At the optB86b-vdW level, intermetallic YNiGa(010) (Pnma, no. 62) (8.5 Å film) (remark: doubtful: it includes the strain energy of another functional's geometry) shows a surface energy of 1.6 J/m².